First-principles data

[DD-PBE0 on HSE06 geometries] monoclinic HfO2 [P21/c], Te on O's site, charge +1, spin 1/2, on the O site with 3 Hf at a mean 2.08 Å, about C1 symmetry, nucleus: Te with 2 O at 2.43 to 2.63 Å and 4 Hf at 2.58 to 2.93 Å, part of the defect and with the most spin (remark: this charge is never the stable one): spin density integrated over the atom's Voronoi cell = 0.464 electrons
[HSE06 on r2SCAN geometries] amorphous phase of In-Ga-Zn-O with 3:1:1 cation stoichiometry, O atom (bonded to 3 In at 2.01 to 2.15 Å), defect-free, quenched sample 5 (remark: such values missed their lab check; a learned potential made the glass): ¹⁷O QCC (C_Q) = 4.98 MHz
[DFT-HSE06] wurtzite AlN [P63mc], Hf on Al's site next to a vacancy of Al, charge -1, spin 1/2, about C1 symmetry, nucleus: Al with 4 N at 1.88 to 1.90 Å, 4.6 Å from the atom with the most spin (remark: the isotropic part lacks core polarization): principal ²⁷Al hyperfine coupling of smallest magnitude = 4.36 MHz, intermediate-magnitude principal value of the ²⁷Al hyperfine tensor = 4.39 MHz, aluminum-27 A-tensor principal value with the largest magnitude = 7.64 MHz
[DFT-PBEsol] fluorite CaF₂, diffusion of interstitial Co, path: the lowest for long-range travel, charge +1 (remark: not checked against measurements): migration barrier = 1.66 eV, migration volume ΔV_m = ∂E_m/∂P = 14.1 Å3
[PBEsol + harmonic transition-state theory on rescaled r2SCAN geometries and vibrations] Pd₂Si [No. 189], diffusion of interstitial He, in the slowest direction, along [001] (remark: not checked against measurements): common logarithm of the diffusion constant in m² s⁻¹ at 100 °C = -31.6, common logarithm of the diffusion constant in m² s⁻¹ at 400 °C = -20.0, common logarithm of the diffusion constant in m² s⁻¹ at 800 °C = -14.7, Arrhenius activation energy E_a of diffusion at 400 °C = 1.93 eV, log10 of the diffusion pre-exponential factor D_0 (m²/s) at 400 °C = -5.6
[HSE06 (relaxed in HSE06) + transition-state theory with r2SCAN prefactors] interstitial O in amorphous In-Ga-O with an In/Ga atomic ratio of 1/2, mean over sites (remark: a learned potential made the glass; not checked against measurements; it may sooner change its charge at some sites; a lower hop is often missed): log10 Γ for the lowest-barrier hop of the extra oxide ion, Γ in s⁻¹, q = -2, 100 °C = -1.0, log10 Γ for the lowest-barrier hop of the extra oxide ion, Γ in s⁻¹, q = -2, 250 °C = 3.1, log10 Γ for the lowest-barrier hop of the extra oxide ion, Γ in s⁻¹, q = -2, 400 °C = 5.4
[PBEsol + Kubo-Greenwood] TiSi₂ [No. 70], randomly placed Ag atoms on Ti sites, 2.9 per 100 lattice sites, or 9% of the Ti sites, atoms at rest, averaged over directions: residual (zero-temperature) resistivity = 120 μΩ-cm, concentration-normalised residual resistivity of the defects = 42 μΩ cm per % of sites
[r2SCAN+rVV10] W(110), with half a layer of O in threefold hollows (2×1), after adsorbing 14.2 Cl per nm², reaction 1/2 Cl2(g) → Cl(surface), 1.13 nm² cell (remark: this method missed its lab check; a rebuilt layer, which a real surface needn't reach): coverage-averaged reaction energy, 0 → this coverage = -1.58 eV, average ΔE of reaction over the coverage range from 10.6 per nm² to the present coverage = -1.03 eV
[RPBE on rescaled r2SCAN geometries] Ti₅Si₃ [No. 193], diffusion of interstitial S (remark: not checked against measurements; a lower path may have been missed): E_m along [001] (no ZPE) = 3.10 eV, migration energy E_m along [001] including r2SCAN ZPE = 3.09 eV
[DFT-r2SCAN] BAs [F-43m], Fe on B's site at the coherent twin boundary on (111), a rotation twin, charge 0: Bader charge on Fe at the site closest to the fault plane = 0.35 e, nearest-neighbour distance of Fe at the site closest to the fault plane = 2.215 Å, net atomic charge of Fe from Bader analysis, far from the fault = 0.35 e, Fe nearest-neighbour distance far from the fault plane = 2.21 Å, relaxation volume far from the fault = 10.0 Å3
[ωB97M-V//ωB97X-D3(BJ)] gas-phase dissociative ionization e⁻ + BMe3(NHMe2) → BMe3⁺ + HNMe2 + 2 e⁻ (remark: not checked against measurements): thermochemical threshold at 0 K = 10.52 eV
[LAK on r2SCAN geometries] amorphous Ga-Zn-O with Ga:Zn = 5:1, O atom (neighbours Ga at 1.86 Å (which has 4 O), Ga at 1.90 Å (3 O), Ga at 1.92 Å (5 O); 3.07 Å from the defect) at an O vacancy holding one H (charge 0; as H on metal; the missing O was bonded to 3 Ga and 1 Zn; nearest metals Ga at 1.6 Å, Ga at 1.9 Å, Ga at 2.0 Å, Zn at 2.6 Å and Ga at 3.5 Å) (remark: a learned potential made the glass; this form is never the stable one in HSE06): s contribution to the local spin moment in the PAW sphere = 0.007 electrons, p-projected spin density integrated over the atomic PAW sphere = 0.073 electrons
[HSE06 on r2SCAN geometries] amorphous Ga-Zn oxide (Ga:Zn = 1:2), Zn atom (bonded to 4 O; 3.99 Å from the defect) at an O vacancy with one H 4.0 Å away (charge -1; as H on metal; the missing O was bonded to 1 Ga and 2 Zn; the metals nearest to the vacant site are Zn at 1.4 Å, Zn at 1.7 Å, Ga at 2.1 Å, Ga at 3.1 Å and Zn at 3.2 Å) (remark: such values missed their lab check; a learned potential made the glass; metals trap two of the electrons, and in HSE06 such forms are almost never as stable as charge +1): ⁶⁷Zn NQCC (C_Q) = 22.6 MHz
[rev-vdW-DF2] trimethylsilylated amorphous SiO₂ (2.1 OSiMe3 nm⁻², 2.1 OH nm⁻²), band of the rock of CH3 bonded to Si (the 3rd highest in wavenumber of 3 such; 4 modes per cell), 1.5 nm² cell (remark: such values missed their lab check in r2SCAN+rVV10; one small patch, and a learned potential made the glass): intensity-weighted band center in the harmonic approximation = 668 cm⁻¹
[DFT-PBEsol] amorphous Al₂O₃ with 7.2 OH/nm², band of the antisymmetric Al-O stretch of O bonded to three Al and Hf (mixed with the motion of the slab's own bonds; one mode per cell) at the reacting site after the step O-H* + HfCl4 → O-HfCl3* + HCl, 1.1 nm² cell (remark: one small patch, and a learned potential made the glass; other bonds also changed, which the equation doesn't show; the product may have lower forms): average interatomic distance in the bonds that stretch = 1.867 Å
[optB88-vdW//rev-vdW-DF2] reaction Si₂H₆* + Br* -> SiH₃SiH₂* + HBr* on silicon-terminated NbSi₂(101̄2) precovered with 6.5 Br/nm², 1.53 nm² cell (remark: the same calculation in rev-vdW-DF2 missed its lab check on clean surfaces' barriers; the surface itself rearranges; the layer rearranges into a higher form than its reference, and a lower one may exist; an adsorbed state may be short-lived; the barrier may be too high, as the path starts above the reactants' lowest state): transition-state energy relative to the separately adsorbed products = 1.78 eV
[DFT-r2SCAN] Au [No. 225], vacancy-mediated migration of Si, on Au's site, paired with a vacancy of Au (remark: this method missed its lab check on differences between solutes): diffusion activation energy at the equilibrium vacancy concentration = 0.23 eV, Q at fixed vacancy concentration = -0.20 eV
[DFT-r2SCAN] amorphous phase of In-Ga-Zn-O with 1:1:2 cation stoichiometry, O atom (bonded to 1 In, 1 Ga and 1 Zn; 2.68 Å from the defect) at interstitial H (charge -1; as a hydroxyl; nearest metals Zn at 2.4 Å, Zn at 2.5 Å, Zn at 2.6 Å, Zn at 2.7 Å and In at 2.8 Å) (remark: such values missed their lab check; a learned potential made the glass; it may ionize in a larger cell; metals trap two of the electrons, and in HSE06 such forms are almost never as stable as charge +1): ¹⁷O QCC (C_Q) = -5.32 MHz, quadrupolar asymmetry parameter η_Q = 0.85
[HSE06//r2SCAN+rVV10] InP (110) surface, bare before adsorption, with 16.3 × 10¹⁴ Br atoms/cm² adsorbed, removal of one surface atom as InBr2(g), 1.47 nm² cell (remark: not checked against measurements; a lower structure may exist; a rebuilt layer, which a real surface needn't reach; an upper bound): energy cost of removal at the easiest site found, with any ligands abstracted from the surface = 2.09 eV
[DFT-HSE06] 4H-SiC, S_C–Be_Si center, 4H polytype, charge +1, spin 1/2, on the hexagonal site of Si and the quasi-cubic site of C, about C1 symmetry: spin population summed over all Be atoms = 0.07 electrons, spin population summed over all C atoms = 0.87 electrons, spin population summed over all S atoms = 0.03 electrons, spin population summed over all Si atoms = 0.04 electrons
[PBEsol on HSE06 geometries] monoclinic ZrO₂, Nb_Zr, charge 0, spin 1/2, about C1 symmetry, nucleus: Nb with 7 O at 2.00 to 2.27 Å, part of the defect and with the most spin: spin density integrated over the atom's Voronoi cell = 0.658 electrons
[HSE06 on r2SCAN geometries] amorphous phase of In-Ga-Zn-O with 1:4:1 cation stoichiometry, 102 O atoms, defect-free, quenched sample 4 (remark: such values missed their lab check; a learned potential made the glass): mean absolute ¹⁷O NQCC (C_Q) over all O nuclei = 4.60 MHz, mean absolute value of C_Q (e²qQ/h) for ¹⁷O at the 75 sites bound to 3 metal centres = 5.21 MHz, mean absolute value of C_Q (e²qQ/h) for ¹⁷O at the 26 sites bound to 4 metal centres = 2.92 MHz
[r2SCAN+rVV10] amorphous TiO2, reaction Ti-O + HCl → Ti-Cl + H-O of one molecule with one Ti-O bond, at one 2.08 Å bond picked for a low transition state and for a low product, with the attacked Ti bonded to 5 O, and the leaving O to 2 Ti at an angle of 143° to the bond (remark: a learned potential made the glass; other bonds change too; the molecule falls apart with no barrier; the attacked bond doesn't fully break): change in zero-point energy on reaction (from the free molecule and the empty glass) = 0.14 eV
[rev-vdW-DF2] O adsorbed on the Ir(211) surface with 1.6 preadsorbed EtCp ligands per nm², 1.82 nm² cell: net charge of the adsorbed species by Bader analysis = -0.78 e, adsorption-induced work function change = 0.02 eV, upper end of the adsorbate's harmonic vibrational spectrum = 552 cm⁻¹
[harmonic transition-state theory on r2SCAN+rVV10//rev-vdW-DF2] the reaction HCl* → Cl* + H* on Si-terminated IrSi(011) (axes b < a < c) precovered with 5.1 OH per nm², 1.57 nm² cell (remark: the same calculation in rev-vdW-DF2 missed its lab check on clean surfaces' barriers): log10 of the forward rate constant in s⁻¹ at 200 °C = 11.6, log10 of the forward rate constant in s⁻¹ at 300 °C = 11.7, log10 of the forward rate constant in s⁻¹ at 400 °C = 11.8, log10(k_rev/s⁻¹) at 300 °C, per site at unit coverages = 4.7
[DFT (LDA)] polar orthorhombic (Pca21) HfO2 with Sc on 6.25% of the cation sites and H on 3.12% of the anion sites, stress-free, one quasi-random Hf30Sc2O62H2 cell, single domain, axis 1 the long one and 3 along the polarization as counted from fluorite (remark: not checked against measurements): elastic constant C11 = 418 GPa, elastic constant C22 = 405 GPa, elastic constant C33 = 398 GPa, elastic constant C23 = 138 GPa, elastic constant C13 = 132 GPa, elastic constant C12 = 166 GPa
[PBEsol ΔSCF on r2SCAN+rVV10 geometries] bare TiN(100), In atom (bonded to 3 Cl) of intact adsorbed InCl3, coverage 0.86 per nm² (remark: its lab check passed, but had no case like this; partly dissociated, with a bond stretched by over 18%; its calibration, in a metal, may not carry over; a charge-transfer final state, so the main line may lie higher): In 3d5/2 BE (vs. E_F, one-point calibration to experiment) = 445.03 eV
[binary-encounter-Bethe (BEB) theory on G0W0 levels//ωB97X-D3(BJ)] gaseous OsF, name: osmium monofluoride (remark: not checked against measurements): total ionisation cross section σ_ion for 70 eV electrons = 8.10 Å², total ionisation cross section σ_ion for 100 eV electrons = 7.91 Å², total ionisation cross section σ_ion for 200 eV electrons = 6.45 Å², total ionisation cross section σ_ion for 500 eV electrons = 3.92 Å², total ionisation cross section σ_ion for 1000 eV electrons = 2.41 Å²
[r2SCAN+rVV10] freestanding (111) film of cubic-phase CeO₂ (fluorite, space group Fm-3m) with a thickness of 5 cation layers, with 1 × (O replaced by 2 Cl) on each face per 51 Å² cell (remark: the same calculation in HSE06 missed its lab check; the k-mesh can miss a band edge): ionisation energy I from bulk E_v (mean of top and bottom faces) = 8.09 eV
[HSE06 on r2SCAN geometries] amorphous In-Zn-O with In:Zn = 2:1, Zn atom (bonded to 4 O; 3.89 Å from the defect) at an O vacancy (charge +2; the missing O was bonded to 3 In and 1 Zn; nearest metals In at 2.3 Å, In at 2.5 Å, In at 2.6 Å, In at 2.8 Å and Zn at 2.9 Å) (remark: such values missed their lab check; a learned potential made the glass; includes a lasting rearrangement of the glass): ⁶⁷Zn NQCC (C_Q) = 46.6 MHz
[LAK with a full core hole on r2SCAN geometries] amorphous phase of In-Ga-Zn-O with 3:2:1 cation stoichiometry, O atom (neighbours Ga at 1.81 Å (which has 4 O), Zn at 2.00 Å (4 O), In at 2.08 Å (5 O); 2.46 Å from the defect) at an O vacancy (charge +2; the missing O was bonded to 1 In, 1 Ga and 1 Zn; nearest metals In at 2.2 Å, Ga at 2.5 Å, Zn at 2.7 Å, Zn at 2.7 Å and In at 3.5 Å), 1 eV broadening, energy scale calibrated to ZnO's measured peak (remark: not checked against measurements; a learned potential made the glass): O K-edge σ_abs at peak 1 of 2 = 0.80 Mb, O K-edge XAS intensity at the top of peak 2 of 2 (as a cross section) = 0.71 Mb
[LAK ΔSCF on r2SCAN geometries] amorphous In-Zn oxide (In:Zn = 1:2), O atom (of a hydroxyl; neighbours Zn at 2.09 Å (which has 5 O), In at 2.15 Å (5 O), In at 2.16 Å (5 O); H at 0.995 Å; 0.99 Å from the defect) at interstitial H (charge -1; as a hydroxyl; nearest metals Zn at 2.2 Å, Zn at 2.5 Å, Zn at 2.6 Å, In at 2.8 Å and In at 2.9 Å) (remark: a learned potential made the glass; it may ionize in a larger cell; metals trap two of the electrons, and in HSE06 such forms are almost never as stable as charge +1; without the cell's charged background, about 0.2 eV higher per unit of positive charge): XPS chemical shift ΔE_b of the O 1s level relative to its mean in the defect-free film = 1.11 eV